* Ru(CH2CHCH2)2(cod) adsorbed on Ru(0001) precovered with 10.1 H per nm², 1.59 nm² cell, cod: 1,5-cyclooctadiene: RPBE//rev-vdW-DF2 (remark: the same calculation in rev-vdW-DF2 missed its lab check on clean surfaces; the search may have missed a lower arrangement of the layer) surface binding energy of the adsorbate, Eb (negative if bound) 0.57 eV
* Hf(NMe2)4 adsorbed on AlN(0001), with three F for every four top Al atoms, molecular adsorption, coverage 1.00 nm⁻²: rev-vdW-DF2//r2SCAN+rVV10 (remark: not checked against measurements; partly dissociated, with a bond stretched by over 18%; the slab has an unscreened polarization field; a bond of the surface opens) adsorption energy, negative when adsorption is favourable -4.35 eV
* CH3CH2OH adsorbed on Mo(110) precovered with 3.6 PF3 per nm², 1.12 nm² cell: rev-vdW-DF2 (remark: this method missed its lab check on clean surfaces) surface binding energy of the adsorbate, Eb (negative if bound) -1.27 eV, adsorption energy relative to that on the clean surface (positive = destabilized) -0.35 eV
* Ni(CH2CHCH2)2 adsorbed on Al/Ni-terminated NiAl(110) precovered with 6.4 CH3 per nm², 0.94 nm² cell: r2SCAN+rVV10//rev-vdW-DF2 (remark: the same calculation in rev-vdW-DF2 missed its lab check on clean surfaces) surface binding energy of the adsorbate, Eb (negative if bound) -0.61 eV
* Ir(Me-amd)(CO)2 adsorbed on Ir(111) precovered with 5.6 NH per nm², 1.61 nm² cell, Me-amd: N,N'-dimethylacetamidinate: optB88-vdW//rev-vdW-DF2 (remark: the same calculation in rev-vdW-DF2 missed its lab check on clean surfaces; the layer has a lower arrangement that the search missed; the search may have missed a lower arrangement of the layer) surface binding energy of the adsorbate, Eb (negative if bound) -2.44 eV
* NO on the fully Si–H terminated Si(110) surface, molecular adsorption, coverage 0.80 nm⁻²: HSE06-D3//r2SCAN+rVV10 (remark: not checked against measurements; at best metastable, as a reacted form is lower in r2SCAN+rVV10) adsorption energy, negative when adsorption is favourable -0.11 eV
* NO adsorbed on the (111) face of rhodium with an existing adlayer of 1.9 EtCp/nm², slab cell with a surface area of 1.57 nm²: rev-vdW-DF2 (remark: this method missed its lab check on clean surfaces) surface binding energy of the adsorbate, Eb (negative if bound) -2.82 eV
* NH3 adsorbed on a silicon-terminated TaSi2(10-12) slab precovered with 7.9 nitrogen atoms per nm², slab cell with a surface area of 1.53 nm²: r2SCAN+rVV10//rev-vdW-DF2 (remark: the same calculation in rev-vdW-DF2 missed its lab check on clean surfaces; the surface itself rearranges; the search may have missed a lower arrangement of the layer; may include a further rebuilding of the surface) surface binding energy of the adsorbate, Eb (negative if bound) -1.76 eV, adsorption energy relative to that on the clean surface (positive = destabilized) -0.79 eV
* CF2 on fluorinated h-La2O3(0001) (15.0 F/nm²), molecular adsorption, coverage 0.83 nm⁻²: HSE06-D3//r2SCAN+rVV10 (remark: not checked against measurements; one of several forms of this termination; the surface is metastable, as it has a lower form) adsorption energy, negative when adsorption is favourable -0.53 eV
* SiH(NMe2)3 adsorbed on hydroxylated β-Ga2O3(010), with 5.8 terminal OH and 5.8 bridging OH per nm², coverage 0.73 per nm², intact: rev-vdW-DF2//r2SCAN+rVV10 (remark: not checked against measurements) adsorption energy, negative when adsorption is favourable -0.86 eV
* chlorotrimethylsilane molecule adsorbed on the clean (100) face of ZrN, molecular adsorption, coverage 0.73 nm⁻²: rev-vdW-DF2 (remark: the same calculation in r2SCAN+rVV10 missed its lab check; the program warned about an electronic state; at best metastable, as a reacted form is lower in r2SCAN+rVV10) adsorption energy, negative when adsorption is favourable -0.70 eV
* NH2 adsorption complex on hydroxylated α-Al2O3(0001) (5.1 terminal OH/nm², 5.1 bridging OH/nm²), molecular adsorption, coverage 0.73 nm⁻²: HSE06-D3//r2SCAN+rVV10 (remark: not checked against measurements; at best metastable, as a reacted form is lower in r2SCAN+rVV10; a bond of the surface opens) adsorption energy, negative when adsorption is favourable -0.93 eV